- β-Si3N4(0001) surface with 6.0 NH2/nm² and 6.0 NH/nm², reaction N-SiHCl2* + NH2 → N-SiHCl(NH2)* + Cl (ligand's substitution by a radical; following N-H* + SiHCl3 → N-SiHCl2* + HCl; the grafted Si is bonded to one NH of the surface), surface supercell of 1.50 nm²: HSE06-D3(BJ)//r2SCAN+rVV10 (remark: not checked against measurements; an electron probably moves on adsorption; its electronic state is in doubt; the surface has already gained unpaired spins) adsorption energy before reaction (negative if bound) -0.44 eV
- α-cristobalite SiO2(101) with 4.9 single silanols per nm², reaction O-Ti(C5H5)(NMe2)2* + H2O → O-Ti(C5H5)(NMe2)(OH)* + HNMe2 (co-reactant's ligand exchange; following O-H* + TiCp(NMe2)3 → O-Ti(C5H5)(NMe2)2* + HNMe2; the grafted Ti is bonded to one O of the surface), 1.63 nm² cell: RPBE//r2SCAN+rVV10 (remark: not checked against measurements) adsorption energy before reaction (negative if bound) -0.33 eV, reaction energy (from the separated reactants to the separated products) -1.01 eV, reaction energy (from the separated reactants to the adsorbed products, before desorption) -0.05 eV, desorption energy of the gaseous product -0.95 eV
- Si(111), with one H on each top Si atom, etch step (*Si)2SiI2 + I(g) → (*Si)SiI3 + *Si• (I• breaking the Si-Si back bond; once the site has reacted with 1 HI), 1.15 nm² cell: HSE06-D3(BJ)//r2SCAN+rVV10 with a CCSD(T) cluster correction (remark: not checked against measurements; without the halogen atom's spin-orbit coupling) adsorption energy before reaction (negative if bound) -0.46 eV
- Ge(100)-(2×1), with one H on each dimer atom, reaction Ge-H* + Zr(NMe2)4 → Ge-NMe2* + ZrH(NMe2)3 (ligand's swap with surface hydrogen), 1.28 nm² cell: rev-vdW-DF2//r2SCAN+rVV10 (remark: not checked against measurements) adsorption energy before reaction (negative if bound) -0.61 eV, reaction energy (from the separated reactants to the separated products) 0.79 eV, reaction energy (from the separated reactants to the adsorbed products, before desorption) -0.21 eV, desorption energy of the gaseous product 1.00 eV
- fluorinated α-phase Al2O3(0001) with 10.2 F per square nanometre, ligand transfer F* + Al(CH3)3 → CH3* + AlF(CH3)2, which hands CH3 to a top Al atom (originally bonded to 2 O and 2 F; already with 1 CH3 in place of as many F), cell area 1.37 nm²: rev-vdW-DF2//r2SCAN+rVV10 (remark: not checked against measurements; the starting surface has a lower form) adsorption energy before reaction (negative if bound) -1.14 eV
- dimerized Si0.5Ge0.5(100)-(2×1) with all dimer atoms singly capped by chlorine, etch step (*Ge)GeCl3 + H(g) → *Ge• + GeHCl3(g) (H• breaking the last Ge-Ge back bond; once the site has reacted with 2 Cl2), at a site with one Ge that starts bonded to Cl at 2.17, Cl at 2.17, Cl at 2.19 and Ge at 2.57 Å, whose 2.57 Å bond breaks, 1.22 nm² cell: HSE06-D3(BJ)//r2SCAN+rVV10 with a ωB97M-V cluster correction (remark: not checked against measurements; includes the strain of a crowded layer; one random arrangement of the alloy) adsorption energy before reaction (negative if bound) 0.03 eV